First-principles data

Crystal & Symmetry & Method & Result \\
\hline
PdTiTeO6 & P-31c & r²SCAN & one-dimensional r.m.s. amplitude of vibration of palladium atoms at 0 K 0.035 Å; one-dimensional r.m.s. amplitude of vibration of titanium atoms at 0 K 0.041 Å; one-dimensional r.m.s. amplitude of vibration of tellurium atoms at 0 K 0.030 Å; one-dimensional r.m.s. amplitude of vibration of oxygen atoms at 0 K 0.054 Å \\
RbLiCl2 & Cmcm & r²SCAN+rVV10 & one-dimensional r.m.s. amplitude of vibration of rubidium atoms at 0 K 0.056 Å; one-dimensional r.m.s. amplitude of vibration of lithium atoms at 0 K 0.093 Å; one-dimensional r.m.s. amplitude of vibration of chlorine atoms at 0 K 0.068 Å \\
antifluorite lithium oxide & - & r²SCAN & one-dimensional r.m.s. amplitude of vibration of lithium atoms at 0 K 0.077 Å; one-dimensional r.m.s. amplitude of vibration of oxygen atoms at 0 K 0.055 Å \\
Ba2AlGeP & P21/m & r²SCAN+rVV10 & one-dimensional r.m.s. amplitude of vibration of barium atoms at 0 K 0.043 Å; one-dimensional r.m.s. amplitude of vibration of aluminum atoms at 0 K 0.056 Å; one-dimensional r.m.s. amplitude of vibration of germanium atoms at 0 K 0.050 Å; one-dimensional r.m.s. amplitude of vibration of phosphorus atoms at 0 K 0.055 Å \\
YbAuSb & P63mc & r²SCAN & one-dimensional r.m.s. amplitude of vibration of ytterbium atoms at 0 K 0.040 Å; one-dimensional r.m.s. amplitude of vibration of gold atoms at 0 K 0.044 Å; one-dimensional r.m.s. amplitude of vibration of antimony atoms at 0 K 0.038 Å \\
nordenskiöldine (CaSn(BO3)2) & - & r²SCAN & one-dimensional r.m.s. amplitude of vibration of calcium atoms at 0 K 0.047 Å; one-dimensional r.m.s. amplitude of vibration of tin atoms at 0 K 0.031 Å; one-dimensional r.m.s. amplitude of vibration of boron atoms at 0 K 0.051 Å; one-dimensional r.m.s. amplitude of vibration of oxygen atoms at 0 K 0.055 Å \\
CaZnPF & P4/nmm & r²SCAN & one-dimensional r.m.s. amplitude of vibration of calcium atoms at 0 K 0.052 Å; one-dimensional r.m.s. amplitude of vibration of zinc atoms at 0 K 0.047 Å; one-dimensional r.m.s. amplitude of vibration of phosphorus atoms at 0 K 0.050 Å; one-dimensional r.m.s. amplitude of vibration of fluorine atoms at 0 K 0.061 Å \\
Li3PS4 (lithium thiophosphate) & Pmn21 & r²SCAN & one-dimensional r.m.s. amplitude of vibration of lithium atoms at 0 K 0.096 Å; one-dimensional r.m.s. amplitude of vibration of phosphorus atoms at 0 K 0.049 Å; one-dimensional r.m.s. amplitude of vibration of sulfur atoms at 0 K 0.059 Å \\
9R-barium metasilicate & - & r²SCAN & one-dimensional r.m.s. amplitude of vibration of barium atoms at 0 K 0.033 Å; one-dimensional r.m.s. amplitude of vibration of silicon atoms at 0 K 0.042 Å; one-dimensional r.m.s. amplitude of vibration of oxygen atoms at 0 K 0.053 Å \\
tetragonal tantalum oxyphosphate & - & r²SCAN & one-dimensional r.m.s. amplitude of vibration of tantalum atoms at 0 K 0.026 Å; one-dimensional r.m.s. amplitude of vibration of phosphorus atoms at 0 K 0.037 Å; one-dimensional r.m.s. amplitude of vibration of oxygen atoms at 0 K 0.057 Å \\
AlTaO4 (aluminum tantalate) & Pnc2 & r²SCAN & one-dimensional r.m.s. amplitude of vibration of aluminum atoms at 0 K 0.045 Å; one-dimensional r.m.s. amplitude of vibration of tantalum atoms at 0 K 0.026 Å; one-dimensional r.m.s. amplitude of vibration of oxygen atoms at 0 K 0.051 Å \\
NaSrFeF6 & P212121 & r²SCAN+U & one-dimensional r.m.s. amplitude of vibration of sodium atoms at 0 K 0.065 Å; one-dimensional r.m.s. amplitude of vibration of strontium atoms at 0 K 0.044 Å; one-dimensional r.m.s. amplitude of vibration of iron atoms at 0 K 0.044 Å; one-dimensional r.m.s. amplitude of vibration of fluorine atoms at 0 K 0.070 Å \\
Mo2GaC MAX phase & P63/mmc & r²SCAN & one-dimensional r.m.s. amplitude of vibration of molybdenum atoms at 0 K 0.033 Å; one-dimensional r.m.s. amplitude of vibration of gallium atoms at 0 K 0.043 Å; one-dimensional r.m.s. amplitude of vibration of carbon atoms at 0 K 0.053 Å \\
GdYV2O8 & I-4m2 & r²SCAN & one-dimensional r.m.s. amplitude of vibration of gadolinium atoms at 0 K 0.031 Å; one-dimensional r.m.s. amplitude of vibration of yttrium atoms at 0 K 0.036 Å; one-dimensional r.m.s. amplitude of vibration of vanadium atoms at 0 K 0.037 Å; one-dimensional r.m.s. amplitude of vibration of oxygen atoms at 0 K 0.061 Å \\
NdAlGe2O7 & P21/c & r²SCAN & one-dimensional r.m.s. amplitude of vibration of neodymium atoms at 0 K 0.031 Å; one-dimensional r.m.s. amplitude of vibration of aluminum atoms at 0 K 0.043 Å; one-dimensional r.m.s. amplitude of vibration of germanium atoms at 0 K 0.034 Å; one-dimensional r.m.s. amplitude of vibration of oxygen atoms at 0 K 0.056 Å \\
VCo2Ni & R-3m & r²SCAN & one-dimensional r.m.s. amplitude of vibration of vanadium atoms at 0 K 0.040 Å; one-dimensional r.m.s. amplitude of vibration of cobalt atoms at 0 K 0.037 Å; one-dimensional r.m.s. amplitude of vibration of nickel atoms at 0 K 0.039 Å \\